Simulation summary

We ran r²SCAN on r²SCAN+rVV10 geometries on an N atom (in H8NSi3; bonded to 3 Si, and to Zn of the surface) of reacted trisilylamine (split into H8NSi3 (on O and Zn) and H (on Ga)) on pristine surface of amorphous InGaZnO4 (at a coverage of 0.86/nm²) (remark: one small patch, and a learned potential made the glass; other products may be lower) and found that its ground-state q_Bader(N) is -2.25 e, its Bader charge of N with the core hole (hole charge included) is -1.73 e and its gain in QTAIM electron population of the adsorbate due to the core hole (exaggerates the charge transfer) is 0.21.
We ran r²SCAN on r²SCAN+rVV10 geometries on an N atom (bonded to C and Ta) of gaseous (tert-butylimido)tris(diethylamido)tantalum (Ta(NtBu)(NEt2)3) (isolated molecule) and found that its ground-state q_Bader(N) is -1.30 e and its Bader charge of N with the core hole (hole charge included) is -1.15 e.
We ran r²SCAN on r²SCAN+rVV10 geometries on an N atom (in C6H21HfN3O4Ta; bonded to 2 C and Hf; one of 3 alike) of the adsorbed product of the step Ta-O-H* + Hf(NMe2)4 → Ta-O-Hf(NMe2)3* + HNMe2 (earlier: TaCl5 binds at O-H and loses Cl as HCl, then H2O replaces the grafted group's Cl with OH, releasing HCl (four times)) on (101)-oriented α-cristobalite SiO2 with a single-silanol surface concentration of 4.9 × 10¹⁴ cm⁻² (at a coverage of 0.61/nm²) (remark: the product may have lower forms) and found that its ground-state q_Bader(N) is -1.31 e, its Bader charge of N with the core hole (hole charge included) is -1.19 e, its gain in QTAIM electron population of the adsorbate due to the core hole (exaggerates the charge transfer) is 0.07 and its initial-state ΔBE(N 1s) range across like atoms (max − min) is 0.09 eV.
We ran r²SCAN on r²SCAN+rVV10 geometries on an N atom (in C6H19N2Si, which has no bond to the surface; bonded to 2 C and Si) of reacted SiMe2(NMe2)2 (turned into C6H19N2Si (with H from the slab, with no bond to the surface)) on Ru(0001) with one fcc-bound H atom per top-layer Ru atom (at a coverage of 0.99/nm²) (remark: other products may be lower; the hole is probably overscreened in this small cell; a charge-transfer final state, so the main line may lie higher) and found that its Bader charge of N with the core hole (hole charge included) is -1.35 e and its gain in QTAIM electron population of the adsorbate due to the core hole (exaggerates the charge transfer) is 0.49.
We ran r2SCAN on V_Ga–S_N in gallium nitride (defect charge of -2) and found that its N Bader charge averaged over 3 atoms located 2.5 Å from the center of the defect is -1.58 e, its Ga Bader charge averaged over 3 atoms located 2.7 Å from the center of the defect is 1.52 e, its Ga Bader charge (one atom, 3.1 Å from the defect center) is 1.62 e, its Ga Bader charge averaged over 3 atoms located 3.2 Å from the center of the defect is 1.61 e, its Ga Bader charge (one atom, 3.3 Å from the defect center) is 1.61 e and its Ga Bader charge averaged over 2 atoms located 3.6 Å from the center of the defect is 1.62 e.
We ran r2SCAN on the point defect Si_B in c-boron nitride (defect charge of +1) and found that its N Bader charge averaged over 4 atoms located 1.7 Å from the center of the defect is -2.25 e and its B Bader charge averaged over 12 atoms located 2.6 Å from the center of the defect is 2.20 e.
We ran r²SCAN on r²SCAN+rVV10 geometries on an N atom (in C2H6N; bonded to 2 C, and to 2 Mo of the surface) of the adsorbed product of the step Ta(NMe2)5 → Ta(NMe2)4* + NMe2* on bare Mo(110) (coverage 0.89 per nm²) (remark: the product may have lower forms) and found that its ground-state q_Bader(N) is -1.24 e, its Bader charge of N with the core hole (hole charge included) is -1.20 e and its gain in QTAIM electron population of the adsorbate due to the core hole (exaggerates the charge transfer) is 0.62.
When a surface N atom (bonded to 2 H and Si, and to In of the adsorbate; 0.9 Å below the adsorbate-free surface's top heavy atom) beside intact adsorbed InMe3 on amorphous Si3N4 bearing 4.3 NH2 groups and 4.3 NH groups per square nanometer (at a coverage of 0.86/nm²) is calculated with r²SCAN on r²SCAN+rVV10 geometries (remark: one small patch, and a learned potential made the glass; the surface is metastable, as it has a lower form; at best metastable, as a reacted form is lower), the ground-state q_Bader(N) is -1.59 e and the Bader charge of N with the core hole (hole charge included) is -1.44 e.
We ran r2SCAN on V_Al–Si_Al in aluminum nitride (defect charge of -2) and found that its N Bader charge (one atom, 1.1 Å from the defect center) is -2.31 e, its N Bader charge averaged over 2 atoms located 2.4 Å from the center of the defect is -2.39 e, its Al Bader charge averaged over 3 atoms located 2.6 Å from the center of the defect is 2.40 e, its N Bader charge (one atom, 2.6 Å from the defect center) is -2.32 e, its Al Bader charge (one atom, 2.7 Å from the defect center) is 2.39 e and its N Bader charge (one atom, 2.8 Å from the defect center) is -2.34 e.
We ran r²SCAN on r²SCAN+rVV10 geometries on an N atom (in C5H16NSi, which has no bond to the surface; bonded to H, 2 C and Si; donating an H bond to O) of reacted SiMe3(NMe2) (turned into C5H16NSi (with H from the slab, with no bond to the surface)) on (001)-oriented anatase TiO2 after surface hydroxylation (4.7 × 10¹⁴ terminal OH groups/cm²) (at a coverage of 0.78/nm²) (remark: the real surface's full reconstruction is left out; other products may be lower) and found that its ground-state q_Bader(N) is -1.46 e, its Bader charge of N with the core hole (hole charge included) is -1.33 e and its gain in QTAIM electron population of the adsorbate due to the core hole (exaggerates the charge transfer) is 0.11.
We ran r2SCAN on an N atom (bonded to 6 Ti at 2.09 to 2.15 Å; 4.2 Å into the electrode from the electrode's outer plane) in a stack of TiN(001)/ZrO2(010)/TiN(001) heterostructure with ZrO2 in the monoclinic phase (remark: one small model of the interface; the stack has a lower, rebuilt form; the stack's own moments are left out) and found that its q_Bader(N) in the ground state is -1.83 e.
We ran r²SCAN on r²SCAN+rVV10 geometries on an N atom (in C6H15NSi; bonded to 2 C and Si) of reacted SiH3(NiPr2) (split into C6H15NSi (on Co) and 2 × H (on Co)) on Co(0001) (clean surface) (at a coverage of 1.19/nm²) (remark: other products may be lower) and found that its ground-state q_Bader(N) is -1.56 e.
We ran r²SCAN on r²SCAN+rVV10 geometries on an N atom (bonded to N and O, and to Ti of the surface) of intact adsorbed N2O on bare TiN(100) (coverage 0.86 per nm²) (remark: at best metastable, as a reacted form is lower) and found that its ground-state q_Bader(N) is -0.11 e, its Bader charge of N with the core hole (hole charge included) is -0.52 e and its gain in QTAIM electron population of the adsorbate due to the core hole (exaggerates the charge transfer) is 0.91.
When an N atom (in C10H24MoN3; bonded to C and Mo; one of 2 alike) of the adsorbed product of the step Si-H* + Mo(NtBu)2(NMe2)2 → Si-Mo(NtBu)2(NMe2)* + HNMe2 on (2×1)-reconstructed Si(100) surface with each dimer atom capped by one H (at a coverage of 0.85/nm²) is calculated with r²SCAN on r²SCAN+rVV10 geometries (remark: the product may have lower forms), the ground-state q_Bader(N) is -1.13 e, the Bader charge of N with the core hole (hole charge included) is -1.08 e, the gain in QTAIM electron population of the adsorbate due to the core hole (exaggerates the charge transfer) is 0.37 and the initial-state ΔBE(N 1s) range across like atoms (max − min) is 0.11 eV.
We ran r²SCAN on r²SCAN+rVV10 geometries on an N atom (in C10H31N5Ta; bonded to H, 2 C and Ta; donating an H bond to O) of reacted Ta(NMe2)5 (turned into C10H31N5Ta (with H from the slab, on Hf and O)) on hydroxylated monoclinic HfO2(-111), with 2.3 terminal OH and 2.3 bridging OH per nm² (coverage 0.76 per nm²) (remark: other products may be lower) and found that its ground-state q_Bader(N) is -1.19 e, its Bader charge of N with the core hole (hole charge included) is -1.20 e and its gain in QTAIM electron population of the adsorbate due to the core hole (exaggerates the charge transfer) is 0.09.
We ran r2SCAN on the point defect N_i in cubic OsAl in Pm-3m (lowest-energy site, N coordinated by 2 Al and 4 Os) and found that its QTAIM atomic charge q(N) is -1.68 e and its Bader atomic volume of nitrogen is 9.2 Å³.
When an N atom (bonded to 2 C and Si, and to Zr of the surface) of intact adsorbed SiMe3(NMe2) on hydroxylated monoclinic ZrO2(-111), with 4.5 bridging OH per nm² (coverage 0.75 per nm²) is calculated with r²SCAN on r²SCAN+rVV10 geometries (remark: a bond of the surface opens), the ground-state q_Bader(N) is -1.49 e, the Bader charge of N with the core hole (hole charge included) is -1.31 e and the gain in QTAIM electron population of the adsorbate due to the core hole (exaggerates the charge transfer) is 0.13.
When an N atom (bonded to 2 Ta at 1.98 to 2.04 Å and 1 Hf at 2.08 Å; 1.2 Å from the defect's centre; 1.5 Å into the amorphous HfO2 from the electrode's outer plane) at an O vacancy (2.0 Å into the amorphous HfO2 from the electrode's outer plane) in a stack of sandwich of non-crystalline HfO2 between TaN(001) slabs (oxygen content raised by 4.8 atoms per nm²) is calculated with r2SCAN (remark: one small model of the interface; the stack has a lower, rebuilt form; includes a wider rearrangement of the stack; atoms move off their sites; a lower structure may be missing), the q_Bader(N) in the ground state is -1.56 e and the on-site electron population difference, core-hole state minus ground state, in bands within ~1 eV of EF is -0.01.
We ran r²SCAN on r²SCAN+rVV10 geometries on an N atom (in C9H24HfN3; bonded to 2 C and Hf; accepting an H bond from O) of the adsorbed product of the step O-H* + Hf(NEtMe)4 → O-Hf(NEtMe)3* + HNEtMe on hydroxylated bixbyite In2O3(111), with 3.4 bridging OH per nm² (coverage 0.56 per nm²) (remark: the product may have lower forms) and found that its ground-state q_Bader(N) is -1.30 e.
When an N atom (bonded to 2 C) of gaseous N-methylmethanimine (MeNCH2) (molecule in vacuo) is calculated with r²SCAN on r²SCAN+rVV10 geometries, the ground-state q_Bader(N) is -1.22 e and the Bader charge of N with the core hole (hole charge included) is -1.08 e.
When vacancy-trapped nitrogen in cubic aluminum in Fm-3m (N in 4-fold Al coordination) is calculated with r2SCAN, the QTAIM atomic charge q(N) is -2.46 e and the Bader atomic volume of nitrogen is 15.5 Å³.
We ran r²SCAN on r²SCAN+rVV10 geometries on an N atom (bonded to 2 C and Ta; one of 2 alike) of intact adsorbed Ta(NMe2)5 on bare Rh(111) (coverage 1.01 per nm²) (remark: at best metastable, as a reacted form is lower; the hole is probably overscreened in this small cell; a charge-transfer final state, so the main line may lie higher) and found that its Bader charge of N with the core hole (hole charge included) is -1.17 e and its gain in QTAIM electron population of the adsorbate due to the core hole (exaggerates the charge transfer) is 0.82.
When H_i–N_O in magnesium oxide (charge 0, atom: N with 1 H at 1.01 Å and 6 Mg at 2.10 to 2.21 Å, part of the defect) is calculated with r2SCAN, the N Bader charge q (ground state) is -1.87 e.
When an N atom (in C6H18N3Si; bonded to 2 C and Si, and to Al of the surface; one of 2 alike) of reacted SiH(NMe2)3 (split into C6H18N3Si (on Al and Ni) and H (on Ni)) on bare NiAl(110) (coverage 1.08 per nm²) is calculated with r²SCAN on r²SCAN+rVV10 geometries (remark: other products may be lower), the ground-state q_Bader(N) is -1.57 e.
We ran r²SCAN (VASP) on N_Ge at the (111) CTB in cubic germanium in Fd-3m (defect charge of +1) and found that its net atomic charge of N from Bader analysis, site nearest the fault plane is -1.3 e, its minimum N–Ge separation for the site nearest the fault plane is 2.128 Å, its N off-site displacement (site nearest the fault plane) is 0.02 Å, its nitrogen Bader net charge away from the fault (bulk-like site) is -1.3 e, its shortest nearest-neighbour distance d(N–Ge) at a site remote from the fault is 2.132 Å and its N off-site displacement (far from the fault plane) is 0.00 Å.
We ran r²SCAN on r²SCAN+rVV10 geometries on an N atom (bonded to 2 C, and to W of the surface) of intact adsorbed 1,2,4-triazole on W(110) (clean surface) (at a coverage of 0.88/nm²) and found that its ground-state q_Bader(N) is -1.21 e, its Bader charge of N with the core hole (hole charge included) is -1.20 e and its gain in QTAIM electron population of the adsorbate due to the core hole (exaggerates the charge transfer) is 0.82.
When an N atom (in C3H9AlN; bonded to 3 C and Al) of reacted AlH3(NMe3) (split into C3H9AlN (on Ir) and 3 × H (on Ir)) on Ir(111) (clean surface) (at a coverage of 0.98/nm²) is calculated with r²SCAN on r²SCAN+rVV10 geometries (remark: other products may be lower; the hole is probably overscreened in this small cell), the Bader charge of N with the core hole (hole charge included) is -1.21 e and the gain in QTAIM electron population of the adsorbate due to the core hole (exaggerates the charge transfer) is 0.53.
We ran r2SCAN on an N atom (bonded to 6 Ti at 2.06 to 2.16 Å; 1.0 Å into the electrode from the electrode's outer plane that the polarization points towards) in a stack of orthorhombic-phase Hf0.5Zr0.5O2 with TiN(111) top and bottom electrodes and 5.6 O atoms added per nm² (remark: one small model of the interface; the oxide has a head-to-head domain wall) and found that its q_Bader(N) in the ground state is -1.89 e.
We ran r²SCAN on r²SCAN+rVV10 geometries on an N atom (in C2H6N; bonded to 2 C, and to Si of the surface) of reacted Sn(NMe2)4 (split into C6H18N3Sn (on Co and Si) and C2H6N (on Si)) on bare CoSi2(111), ending in a Si-Co-Si trilayer (coverage 0.91 per nm²) (remark: other products may be lower) and found that its ground-state q_Bader(N) is -1.53 e, its Bader charge of N with the core hole (hole charge included) is -1.34 e and its gain in QTAIM electron population of the adsorbate due to the core hole (exaggerates the charge transfer) is 0.49.
We ran r2SCAN on N in an interstitial site at the intrinsic (111) stacking fault in cubic copper in Fm-3m and found that its Bader charge of N at the lowest-energy site in the fault is -1.25 e, its nearest-neighbor distance of N at the most stable fault site is 1.917 Å, its nitrogen Bader net charge away from the fault (bulk-like site) is -1.26 e, its nearest-neighbor distance of N far from the fault is 1.912 Å and its relaxation volume at a bulk-like site far from the fault plane is 9.9 Å³.